DFT results

formula & space group & system & theory & remark & electron effective mass [m_e] & experimental value \\
\hline
rock-salt CaTe & Fm-3m & - & rev-vdW-DF2 & - & 0.35 & - \\
SrGaSiH & P3m1 & +2% (0001) biaxial strain & PBE & - & 0.26 & - \\
MgGeN$_{2}$ (magnesium germanium nitride) & R-3m & - & PBEsol & - & 0.40 & - \\
AlBN2 & P-4m2 & -1% biaxial strain in the (110) plane & PBE & - & 0.42 & - \\
rock-salt lithium chloride & - & +2.4% (001) biaxial strain & PBE & - & 0.47 & - \\
chalcopyrite-type LiPN$_{2}$ & - & at p = 20 GPa & revPBE & - & 0.43 & - \\
ZrHfO$_{4}$ & I4$_{1}$/a & - & PBEsol & - & 0.80 & - \\
wurtzite zinc oxide & - & - & r2SCAN & - & 0.19 & electron mass = 0.28 m_e (density-of-states) \\
MgZnSe$_{2}$ & R-3m & - & PBE & - & 0.22 & - \\
PbTa2O6 & P-31m & - & r2SCAN & - & 0.97 & - \\
zinc-blende ZnS & F-43m & +1% strain applied along the [110] axis & PBE+D4+U & - & 0.19 & unstrained ZnS (cubic, F-43m): electron mass = 0.34 m_e \\
wurtzite boron arsenide & - & - & revPBE+D3(BJ) & - & 0.31 & - \\
Au2S & Pn-3m & at 4 GPa & r2SCAN & doubtful & 0.19 & - \\
K$_{2}$MgI$_{4}$ & I4/mmm & - & optB88-vdW & - & 0.58 & - \\
Mg2ZnO3 & I4/mmm & - & PBEsol & - & 0.29 & - \\
cubic potassium tantalate & - & -3.6% (001) biaxial strain & PBEsol & - & 0.37 & KTaO3 (Pm-3m): electron mass = 0.5 m_e (density-of-states, degenerate n-type, Schottky barrier tunnelling) \\
B1 sodium iodide & - & - & revTPSS & - & 0.28 & - \\
Ga3AlP4 & I-42m & - & PBEsol & doubtful & 0.33 & - \\
rock-salt sodium chloride & - & - & PBEsol & - & 0.39 & - \\
rutile germanium dioxide & - & at p = 8 GPa & PBE+D3 & - & 0.24 & - \\
rock-salt calcium sulfide & - & -0.75% (001) biaxial strain & PBEsol & doubtful & 0.39 & - \\
HgF$_{2}$ (mercuric fluoride) & Fm-3m & at p = 6 GPa & TPSS & - & 0.30 & - \\
Ga$_{2}$AlP$_{2}$Sb & I-4m2 & in the unit cell of Ga$_{2}$AlP$_{2}$As & PBEsol & - & 0.16 & - \\
GaBNP & P3m1 & +3% (0001) biaxial strain & PBEsol & doubtful: the gap is so narrow that the bands may be inverted & 0.23 & - \\
Ga$_{2}$AlAs$_{3}$ & I-4m2 & +2.25% strain applied along the [100] axis & PBEsol & - & 0.05 & - \\
GaAl$_{3}$As$_{4}$ & P3m1 & - & PBEsol & - & 0.10 & - \\
GeC (germanium carbide) & R-3m & -1.2% strain applied along the [0001] axis & GLLB-SC & - & 0.32 & - \\
CaAlSiH & P3m1 & -2% (0001) biaxial strain & PBEsol+D3 & doubtful: the gap is so narrow that the bands may be inverted & 0.38 & - \\
In$_{2}$AlN$_{3}$ & P-3m1 & +2.4% strain applied along the [0001] axis & PBE & - & 0.11 & - \\
cubic cadmium telluride & - & - & WC & - & 0.05 & electron mass = 0.11 m_e (zincblende, 300 K) \\
Al$_{3}$PAs$_{2}$ & I-4m2 & in the unit cell of Al$_{3}$PSb$_{2}$ & PBEsol & - & 0.07 & - \\
geikielite (magnesium titanate) & - & in the unit cell of MgGeO$_{3}$ & LDA & doubtful & 3.26 & - \\